Calculated properties

Compound & Space group & System & Theory & Remark & Result \\
\hline
gallium tantalate (GaTaO$_4$) & Cmmm & +2% [010] uniaxial strain & SevenNet-l3i5 (machine-learned potential) & - & strain-induced change in total energy 2.360 meV atom⁻¹; σ (uniaxial, tension positive) 3.255 GPa \\
lanthanum indate (LaInO$_3$) & P6$_3$/mmc & - & r2SCAN & - & softest optical mode frequency at q = 0 (negative if unstable) 70.87 cm-1 \\
Ta$_2$MoN$_3$ & P-62c & - & LDA & - & enthalpy of formation -1.21 eV atom⁻¹ \\
TiV & Cmmm & cell parameters taken from TiNb & PBEsol+SOC & - & near-Fermi-level density of states (DOS, window half-width ≈ 0.2 eV) 2.179 states/eV per atom; max. atomic spin moment m$_s$ 0.950 μB; maximum on-site orbital magnetic moment (absolute value) 0.016 μB \\
KScGeBr$_3$Cl$_3$ & P1 & - & PBEsol & doubtful & electron effective mass 8.36 m_e \\
CoPtCu & P4/nmm & - & optB88-vdW & - & volume per atom 12.9 Å3/atom \\
TiTe & P-6m2 & - & revTPSS & - & enthalpy of formation -0.74 eV atom⁻¹ \\
α′-Ag3In & Pm-3m & - & r2SCAN & - & near-Fermi-level density of states (DOS, window half-width ≈ 0.4 eV) 0.298 states/eV per atom \\
Zr$_2$MoAg & P4/mmm & - & MACE-MPA-0 (machine-learned potential) & - & G$_{VRH}$ 35.42 GPa; Young's modulus E in the Hill approximation 96.73 GPa; single-crystal elastic constant C11 189.4 GPa; single-crystal elastic constant C12 95.80 GPa; single-crystal elastic constant C13 93.58 GPa; single-crystal elastic constant C33 145.9 GPa \\
LiScPb$_2$O$_6$ & R3 & +0.8% [11-20] uniaxial strain & r2SCAN & - & average transverse strain -0.239 % \\
BaSrAgBi & F-43m & - & PBEsol & - & softest optical mode frequency at q = 0 (negative if unstable) 52.68 cm-1 \\
CaMgSe2 & P4/mmm & -1% biaxial strain in the (100) plane & r2SCAN & - & volume per atom 23.2 Å3/atom \\
Hf$_5$Te & C2/m & - & PBEsol & - & enthalpy of formation -0.16 eV atom⁻¹ \\
Sr2GaSn & Amm2 & - & SevenNet-l3i5 (machine-learned potential) & - & G$_{VRH}$ 13.86 GPa; Young's modulus E in the Hill approximation 35.96 GPa; VRH Poisson's ratio 0.297; longitudinal sound velocity v$_l$ (polycrystalline) 3.261 km/s; shear sound speed (polycrystalline) 1.752 km/s; Debye temperature from elastic wave velocities 180.8 K \\
MgAl$_2$Se$_4$ & I-42m & - & PBEsol & doubtful & m$_h$* (harmonic average over directions) 0.866 m_e \\
InGaP$_2$O$_8$ & C2 & - & HSE06 & - & theoretical band gap 5.67 eV \\
Pb$_4$S$_2$SeTe & Cm & - & HSE06 & doubtful & m$_h$* (harmonic average over directions) 0.143 m_e \\
VFeCoSn & F-43m & - & SevenNet-l3i5 (machine-learned potential) & - & enthalpy of formation -0.06 eV atom⁻¹ \\
TiAu$_4$ & I4/m & +0.8% (110) biaxial strain & PET-OMAD-S (machine-learned potential) & - & volume per atom 16.6 Å3/atom \\
hafnium germanate (HfGeO$_4$) & Pmmm & - & r2SCAN & - & shear sound speed (polycrystalline) 3.827 km/s; Debye temperature from elastic wave velocities 570.9 K \\
Pd$_4$Zn$_2$AgSn & P4/mmm & cell parameters taken from Pd$_4$Zn$_2$InSn & GAM & - & near-Fermi-level density of states (DOS, window half-width ≈ 0.2 eV) 0.418 states/eV per atom \\
BaB$_2$ZrO$_6$ & R-3 & - & r2SCAN & - & D$_{calc}$ 4.372 g cm⁻³; ⟨d$_{NN}$⟩ 1.586 Å; unit-cell edge length a 5.183 Å; average Zr-site bond length (6 nearest neighbors) 2.086 Å \\
Mg$_3$BeS$_2$Se$_2$ & R3m & - & PET-MAD-S 1.6 (machine-learned potential) & - & incompressibility 56 GPa \\
Sc$_2$TiPtN & P4/mmm & - & PBEsol+DMFT & - & largest long-lived d-shell local moment in the paramagnetic state 0.261 μB; largest instantaneous d-electron local moment 1.546 μB; effective mass enhancement 1.151 \\